Relaxed structures from a DFT study of interstitial Li at the Ga core of the 90° Shockley partial in GaP (F-43m)

They can include metastable forms and reference structures, such as a clean host or a free molecule. Learned potentials proposed many of the starting structures, and made any amorphous part.

The defect in the dipole's cell (Ga288LiP288, charge +3), relaxed in r2SCAN:
577
Lattice="18.8726 -18.9398 0.0166 21.1277 18.9398 -0.0294 0 0 15.4207" pbc="T T T"
Ga 17.302 -12.218 0.009
P 10.56 -9.863 0.015
P 17.277 -9.854 0.01
P 23.923 -9.836 0.007
Ga 12.8 -9.056 0.006
Ga 19.506 -9.067 0.009
Ga 26.14 -9.072 0.004
P 19.546 -6.704 0.012
P 26.162 -6.72 0.01
Ga 28.377 -5.96 0.026
Ga 15.102 -5.904 0.011
Ga 21.775 -5.913 0.009
P 28.44 -3.594 0.02
P 15.226 -3.539 0.019
P 21.898 -3.549 0.009
Ga 17.5 -2.755 0.017
Ga 24.13 -2.755 0
P 3.249 -0.418 0.009
P 17.812 -0.404 0.034
Ga 20.057 0.406 0.004
P 34.081 2.713 0.001
P 20.337 2.759 0.007
P 13.819 2.885 0.002
Ga 16.018 3.613 0.008
Ga 22.582 3.56 0
Ga 36.303 3.564 -0.016
P 22.685 5.919 0.002
P 29.433 5.86 0.031
P 16.076 5.951 0.013
Ga 18.286 6.722 0.003
Ga 24.926 6.696 0.003
Ga 31.678 6.68 -0.004
P 11.672 9.059 -0.006
P 18.297 9.073 0.006
P 24.956 9.063 -0.003
Ga 13.883 9.82 0.031
Ga 27.191 9.848 0.005
Ga 20.507 9.862 -0.005
P 20.461 12.223 -0.012
P 27.161 12.221 -0.016
Ga 16.05 12.946 -0.005
Ga 22.673 13.008 -0.019
Ga 18.121 16.149 -0.025
Ga 29.418 3.47 0.088
P 13.853 12.163 0.072
Ga 30.661 -2.893 0.226
Ga 13.408 0.589 0.243
P 31.264 -0.601 0.749
Ga 11.147 0.64 1.232
P 33.33 -0.601 1.638
P 11.748 -3.407 1.818
P 10.575 2.859 1.802
P 16.323 -16.17 1.93
Ga 18.534 -15.365 1.932
P 18.427 -13.009 1.933
P 25.045 -12.977 1.917
Ga 13.912 -12.256 1.938
Ga 20.639 -12.216 1.931
P 13.911 -9.869 1.935
P 20.613 -9.859 1.934
P 27.225 -9.869 1.927
Ga 16.155 -9.071 1.94
Ga 22.825 -9.064 1.935
Ga 29.443 -9.135 1.934
Ga 9.439 -9.047 1.945
P 29.433 -6.804 1.941
P 16.197 -6.696 1.947
P 22.859 -6.71 1.935
P 9.448 -6.645 1.925
Ga 18.446 -5.915 1.942
Ga 25.076 -5.937 1.933
Ga 11.701 -5.816 1.887
P 4.799 -3.561 1.931
P 25.169 -3.577 1.927
P 18.573 -3.55 1.95
Ga 33.75 -2.923 1.932
Ga 7.031 -2.776 1.944
Ga 27.383 -2.823 1.94
Ga 14.111 -2.708 1.924
Ga 20.824 -2.749 1.934
P 27.708 -0.464 1.869
P 6.617 -0.412 1.92
P 21.143 -0.397 1.917
Ga 4.328 0.416 1.91
Ga 23.411 0.405 1.863
Ga 37.748 0.412 1.888
P 4.069 2.773 1.907
P 17.038 2.763 1.94
P 23.701 2.756 1.916
Ga 32.837 3.431 1.929
Ga 25.982 3.518 1.921
Ga 6.234 3.627 1.855
Ga 19.262 3.558 1.937
Ga 12.74 3.704 1.896
P 32.794 5.835 1.916
P 19.361 5.916 1.932
P 26.056 5.892 1.925
P 12.772 6.017 1.929
Ga 8.376 6.736 1.884
Ga 14.993 6.731 1.94
Ga 21.583 6.71 1.929
P 21.611 9.073 1.925
P 28.335 9.057 1.933
Ga 17.195 9.849 1.935
Ga 23.836 9.857 1.922
P 17.15 12.2 1.932
P 23.8 12.224 1.912
Ga 19.347 13.001 1.918
Ga 26.025 13.01 1.912
P 19.233 15.36 1.902
Ga 21.422 16.166 1.895
P 21.106 18.529 1.896
Ga 31.629 -6.054 2.043
P 14.578 -0.384 2.02
Ga 16.805 0.407 1.985
Ga 28.312 6.663 1.963
P 14.99 9.067 1.954
P 30.492 2.652 2.066
P 31.587 -3.717 2.175
Ga 29.86 0.363 2.378
P 11.091 -0.312 3.584
Ga 26.602 0.382 3.748
Ga 34.294 0.386 3.71
P 12.814 -6.636 3.836
P 8.334 -3.409 3.845
Ga 10.692 -2.663 3.797
P 3.304 -0.415 3.845
P 24.394 -0.411 3.825
P 36.593 -0.416 3.753
Ga 1.062 0.409 3.833
Ga 7.24 0.631 3.848
P 34.051 2.736 3.834
P 13.733 2.79 3.826
P 7.318 2.912 3.828
Ga 9.549 3.63 3.753
Ga 22.596 3.555 3.847
Ga 36.296 3.552 3.82
P 9.475 5.968 3.814
Ga 24.938 6.703 3.85
P 24.973 9.079 3.846
P 20.457 12.214 3.845
P 27.208 12.268 3.837
Ga 22.668 13.002 3.838
P 22.55 15.365 3.825
Ga 18.122 16.169 3.821
P 19.652 -16.172 3.857
Ga 21.846 -15.362 3.854
P 15.068 -13.024 3.859
P 21.745 -13.013 3.859
Ga 17.299 -12.227 3.859
Ga 23.942 -12.217 3.853
P 10.559 -9.873 3.868
P 17.278 -9.863 3.861
P 23.911 -9.872 3.859
Ga 19.507 -9.074 3.861
Ga 26.119 -9.109 3.854
Ga 12.792 -9.036 3.853
P 26.12 -6.773 3.86
P 19.549 -6.712 3.863
Ga 28.339 -6.088 3.867
Ga 15.083 -5.881 3.872
Ga 21.775 -5.916 3.86
Ga 8.324 -5.83 3.857
P 28.33 -3.769 3.855
P 21.896 -3.557 3.857
P 34.84 -3.621 3.876
P 15.177 -3.507 3.884
Ga 3.628 -2.782 3.85
Ga 24.122 -2.768 3.851
Ga 17.476 -2.742 3.873
P 17.819 -0.393 3.925
Ga 13.454 0.431 3.904
Ga 20.085 0.405 3.872
P 27.077 2.711 3.873
P 20.35 2.76 3.857
Ga 15.966 3.557 3.861
P 16.048 5.913 3.867
P 22.697 5.92 3.851
P 29.427 5.853 3.916
Ga 18.267 6.698 3.859
Ga 31.678 6.667 3.852
Ga 11.679 6.753 3.855
P 11.665 9.082 3.863
P 18.288 9.054 3.859
Ga 13.89 9.807 3.89
Ga 20.499 9.852 3.853
Ga 27.213 9.876 3.854
P 13.869 12.141 3.929
Ga 16.05 12.961 3.866
Ga 29.402 3.463 3.985
Ga 30.445 -2.922 4.105
P 29.877 -0.615 4.647
P 27.802 -0.608 5.515
Ga 10.483 0.639 5.583
P 33.42 -0.467 5.687
Ga 37.721 0.404 5.69
P 10.565 2.918 5.75
Ga 8.381 6.742 5.75
Ga 21.425 16.173 5.749
P 21.116 18.537 5.718
P 16.303 -16.176 5.778
Ga 18.524 -15.374 5.781
P 18.419 -13.016 5.788
P 25.049 -12.97 5.79
Ga 13.945 -12.218 5.787
Ga 20.633 -12.223 5.787
P 20.606 -9.866 5.79
P 27.228 -9.86 5.781
P 13.927 -9.844 5.777
Ga 9.439 -9.055 5.796
Ga 16.168 -9.063 5.786
Ga 22.819 -9.074 5.785
Ga 29.44 -9.11 5.809
P 29.432 -6.778 5.815
P 9.447 -6.653 5.788
P 16.21 -6.697 5.784
P 22.847 -6.721 5.789
Ga 25.063 -5.962 5.788
Ga 18.455 -5.915 5.788
Ga 11.704 -5.848 5.781
P 4.807 -3.561 5.772
P 18.584 -3.555 5.786
P 25.135 -3.61 5.787
P 11.756 -3.441 5.775
Ga 27.344 -2.915 5.765
Ga 7.039 -2.774 5.75
Ga 20.833 -2.753 5.785
Ga 33.732 -2.831 5.788
Ga 14.086 -2.685 5.829
P 6.618 -0.404 5.8
P 21.154 -0.402 5.791
Ga 4.336 0.424 5.767
Ga 16.684 0.416 5.837
Ga 23.388 0.415 5.77
P 4.08 2.778 5.766
P 17.027 2.764 5.792
P 23.684 2.765 5.782
Ga 25.949 3.545 5.775
Ga 32.92 3.539 5.801
Ga 6.243 3.637 5.8
Ga 12.804 3.648 5.779
Ga 19.263 3.552 5.782
P 19.362 5.914 5.785
P 26.045 5.911 5.785
P 32.843 5.906 5.778
P 12.768 5.977 5.78
Ga 14.989 6.719 5.799
Ga 21.587 6.706 5.778
Ga 28.298 6.686 5.819
P 14.987 9.058 5.815
P 21.615 9.07 5.778
P 28.329 9.07 5.789
Ga 17.197 9.837 5.787
Ga 23.841 9.854 5.774
P 17.158 12.186 5.783
P 23.805 12.223 5.764
Ga 19.349 13.007 5.77
Ga 26.031 13.007 5.761
P 19.233 15.37 5.753
Ga 31.639 -6.042 5.869
P 14.357 -0.323 5.934
P 30.687 2.7 5.925
P 31.605 -3.702 5.951
Ga 31.283 0.406 6.23
P 9.808 -0.417 7.55
Ga 10.436 -2.764 7.635
P 24.546 -0.409 7.636
P 36.739 -0.422 7.649
Ga 26.853 0.386 7.585
Ga 34.533 0.373 7.566
P 19.646 -16.172 7.706
Ga 21.84 -15.364 7.71
P 15.072 -13.012 7.717
P 21.751 -13.008 7.711
Ga 17.302 -12.218 7.718
Ga 23.942 -12.181 7.711
P 10.56 -9.866 7.727
P 17.277 -9.854 7.718
P 23.924 -9.837 7.712
Ga 12.803 -9.064 7.709
Ga 19.506 -9.067 7.718
Ga 26.14 -9.067 7.707
P 12.845 -6.682 7.688
P 19.546 -6.704 7.721
P 26.161 -6.716 7.716
Ga 28.377 -5.959 7.736
Ga 8.265 -5.914 7.718
Ga 15.106 -5.908 7.713
Ga 21.775 -5.913 7.718
P 28.439 -3.594 7.73
P 34.834 -3.644 7.702
P 8.181 -3.538 7.712
P 15.233 -3.541 7.707
P 21.898 -3.549 7.717
Ga 3.653 -2.765 7.703
Ga 17.508 -2.754 7.715
Ga 24.13 -2.755 7.708
P 3.345 -0.4 7.719
P 17.83 -0.404 7.713
Ga 1.063 0.408 7.687
Ga 20.07 0.408 7.698
Ga 7.596 0.476 7.744
P 27.113 2.731 7.678
P 34.081 2.714 7.71
P 7.349 2.821 7.703
P 20.342 2.761 7.712
P 13.842 2.91 7.731
Ga 16.042 3.627 7.728
Ga 22.585 3.562 7.707
Ga 36.304 3.565 7.692
Ga 9.506 3.683 7.703
P 22.687 5.921 7.711
P 29.433 5.859 7.742
P 9.473 6.003 7.683
P 16.087 5.963 7.727
Ga 11.689 6.742 7.711
Ga 18.296 6.731 7.716
Ga 24.928 6.697 7.713
Ga 31.677 6.678 7.708
P 11.675 9.07 7.71
P 18.304 9.081 7.717
P 24.958 9.066 7.707
Ga 13.887 9.826 7.745
Ga 27.193 9.848 7.716
Ga 20.514 9.87 7.706
P 20.469 12.231 7.699
P 27.165 12.224 7.698
Ga 16.053 12.949 7.706
Ga 22.682 13.016 7.693
P 22.569 15.381 7.677
Ga 18.123 16.151 7.684
Ga 29.417 3.469 7.799
P 13.855 12.167 7.784
Ga 30.66 -2.893 7.937
Ga 13.465 0.611 7.956
P 31.262 -0.6 8.459
Ga 11.276 0.64 9.071
P 33.329 -0.6 9.347
P 11.803 -3.46 9.516
P 16.326 -16.168 9.636
Ga 18.538 -15.364 9.639
P 18.428 -13.008 9.641
P 25.042 -12.966 9.627
Ga 13.913 -12.256 9.647
Ga 20.641 -12.216 9.64
P 13.911 -9.868 9.644
P 20.613 -9.859 9.642
P 27.22 -9.844 9.636
Ga 16.155 -9.07 9.648
Ga 22.826 -9.064 9.643
Ga 29.443 -9.127 9.65
P 22.858 -6.709 9.644
P 9.457 -6.643 9.64
Ga 11.722 -5.856 9.592
Ga 18.446 -5.913 9.65
Ga 25.074 -5.935 9.642
P 25.167 -3.575 9.637
P 4.797 -3.546 9.65
Ga 33.751 -2.921 9.642
Ga 14.158 -2.709 9.623
Ga 20.824 -2.748 9.641
P 27.705 -0.464 9.581
P 21.143 -0.395 9.622
Ga 23.411 0.405 9.572
Ga 37.759 0.414 9.584
P 4.066 2.78 9.623
P 10.576 2.848 9.581
P 23.701 2.757 9.625
Ga 32.837 3.431 9.639
Ga 25.982 3.519 9.631
Ga 6.223 3.638 9.61
Ga 19.278 3.564 9.647
Ga 12.742 3.706 9.632
P 32.795 5.835 9.627
P 19.37 5.922 9.644
P 26.057 5.893 9.635
Ga 21.591 6.717 9.64
Ga 8.365 6.767 9.604
P 21.617 9.079 9.636
P 28.336 9.059 9.645
Ga 17.198 9.852 9.646
Ga 23.842 9.865 9.634
P 17.153 12.203 9.642
P 23.81 12.234 9.625
Ga 19.35 13.004 9.628
Ga 26.037 13.02 9.628
P 19.236 15.364 9.611
Ga 21.426 16.17 9.603
P 21.124 18.533 9.582
Ga 9.441 -9.048 9.659
P 29.433 -6.797 9.653
P 16.197 -6.695 9.654
P 18.573 -3.547 9.655
Ga 27.381 -2.823 9.651
Ga 7.005 -2.734 9.658
P 14.664 -0.389 9.7
Ga 4.396 0.434 9.665
Ga 16.867 0.407 9.674
P 17.061 2.767 9.652
P 12.778 6.02 9.651
Ga 14.999 6.734 9.655
Ga 28.312 6.664 9.674
P 14.993 9.07 9.667
Ga 31.63 -6.05 9.755
P 6.705 -0.331 9.765
P 30.492 2.652 9.776
P 31.588 -3.714 9.886
Ga 29.858 0.363 10.089
Li 9.164 -0.851 10.224
P 11.381 -0.379 11.287
Ga 34.298 0.387 11.416
Ga 10.839 -2.716 11.525
P 3.286 -0.408 11.546
P 24.389 -0.41 11.538
P 36.599 -0.413 11.452
Ga 1.054 0.41 11.531
Ga 26.599 0.382 11.46
P 34.053 2.736 11.543
P 13.763 2.783 11.538
Ga 36.298 3.554 11.529
Ga 9.482 3.692 11.508
P 9.473 6.017 11.518
P 22.545 15.366 11.535
Ga 18.123 16.17 11.529
P 19.643 -16.171 11.566
Ga 21.837 -15.36 11.573
P 15.069 -13.022 11.57
P 21.742 -13.01 11.569
Ga 17.3 -12.225 11.568
Ga 23.939 -12.211 11.568
P 10.562 -9.874 11.58
P 17.278 -9.861 11.572
P 23.908 -9.866 11.57
Ga 19.507 -9.072 11.571
Ga 26.114 -9.099 11.566
Ga 12.796 -9.041 11.567
P 26.118 -6.765 11.571
P 19.547 -6.71 11.574
P 12.821 -6.644 11.555
Ga 28.338 -6.084 11.579
Ga 15.089 -5.882 11.582
Ga 21.774 -5.915 11.571
Ga 8.343 -5.793 11.566
P 28.33 -3.766 11.565
P 21.892 -3.555 11.569
P 34.841 -3.619 11.585
P 15.189 -3.508 11.598
P 8.367 -3.339 11.561
Ga 3.617 -2.769 11.572
Ga 24.119 -2.768 11.563
Ga 17.486 -2.74 11.585
P 17.836 -0.391 11.639
Ga 13.605 0.418 11.616
Ga 20.096 0.407 11.585
P 27.076 2.711 11.584
P 20.358 2.762 11.57
P 7.282 2.924 11.551
Ga 15.98 3.561 11.572
Ga 22.601 3.558 11.559
P 16.056 5.915 11.579
P 22.702 5.924 11.562
P 29.428 5.853 11.627
Ga 18.271 6.701 11.571
Ga 24.943 6.709 11.561
Ga 31.679 6.667 11.563
Ga 11.681 6.764 11.574
P 11.67 9.091 11.576
P 18.29 9.056 11.569
P 24.98 9.087 11.557
Ga 13.893 9.813 11.602
Ga 20.5 9.854 11.564
Ga 27.221 9.89 11.565
P 13.871 12.145 11.64
P 20.457 12.215 11.555
P 27.224 12.289 11.55
Ga 16.052 12.964 11.576
Ga 22.668 13.004 11.55
Ga 29.402 3.463 11.695
Ga 30.445 -2.92 11.816
Ga 7.664 0.641 11.83
P 29.877 -0.614 12.358
Ga 9.95 0.581 12.87
P 27.802 -0.607 13.227
P 33.424 -0.466 13.395
Ga 37.713 0.403 13.396
P 10.525 2.821 13.395
P 21.101 18.536 13.418
P 16.299 -16.176 13.489
Ga 18.518 -15.373 13.493
P 18.417 -13.015 13.499
P 25.038 -12.962 13.506
Ga 13.947 -12.217 13.5
Ga 20.632 -12.221 13.498
P 20.605 -9.864 13.501
P 13.927 -9.841 13.494
P 27.223 -9.849 13.493
Ga 16.168 -9.061 13.499
Ga 22.818 -9.073 13.498
Ga 29.439 -9.107 13.519
Ga 9.439 -9.046 13.504
P 29.432 -6.775 13.526
P 16.208 -6.693 13.5
P 22.846 -6.72 13.501
P 9.45 -6.641 13.498
Ga 25.063 -5.961 13.502
Ga 18.454 -5.913 13.502
Ga 11.712 -5.848 13.502
P 4.798 -3.563 13.479
P 18.581 -3.552 13.505
P 25.134 -3.61 13.499
P 11.781 -3.449 13.538
Ga 27.343 -2.914 13.477
Ga 20.83 -2.752 13.5
Ga 33.733 -2.83 13.498
Ga 7.009 -2.705 13.472
Ga 14.107 -2.685 13.549
P 6.444 -0.388 13.526
P 21.147 -0.4 13.513
Ga 4.26 0.419 13.5
Ga 23.384 0.415 13.486
P 4.056 2.779 13.483
P 17.034 2.76 13.505
P 23.684 2.765 13.495
Ga 25.95 3.546 13.487
Ga 32.922 3.539 13.511
Ga 6.221 3.642 13.494
Ga 12.734 3.586 13.47
Ga 19.266 3.551 13.494
P 12.757 5.935 13.483
P 19.363 5.913 13.496
P 26.046 5.912 13.496
P 32.845 5.906 13.488
Ga 14.972 6.701 13.507
Ga 21.587 6.705 13.489
Ga 28.299 6.689 13.528
Ga 8.369 6.756 13.456
P 14.982 9.045 13.525
P 21.614 9.069 13.488
P 28.331 9.074 13.499
Ga 17.19 9.83 13.497
Ga 23.84 9.853 13.484
P 17.154 12.181 13.493
P 23.803 12.22 13.474
Ga 19.344 13.003 13.48
Ga 26.026 13.012 13.471
P 19.227 15.367 13.463
Ga 21.417 16.171 13.46
Ga 31.639 -6.04 13.579
Ga 16.704 0.411 13.56
P 30.688 2.7 13.636
P 31.606 -3.701 13.661
P 14.4 -0.332 13.673
Ga 31.286 0.406 13.94
P 9.764 -0.379 15.073
Ga 10.391 -2.677 15.345
P 24.546 -0.409 15.349
Ga 26.853 0.386 15.296
Ga 34.535 0.372 15.278
Ga 9.489 3.658 15.322
P 19.634 -16.173 15.422
Ga 21.829 -15.361 15.419
P 15.072 -13.013 15.43
P 21.745 -13.006 15.426
Ga 23.938 -12.18 15.422
P 12.84 -6.671 15.416
Ga 8.259 -5.904 15.423
P 34.832 -3.647 15.412
P 8.171 -3.534 15.404
Ga 3.637 -2.775 15.414
P 36.741 -0.422 15.362
Ga 1.008 0.403 15.409
Ga 7.574 0.428 15.385
P 27.114 2.731 15.389
P 7.335 2.792 15.385
P 9.467 5.984 15.372
Ga 11.681 6.728 15.402
P 22.555 15.37 15.388
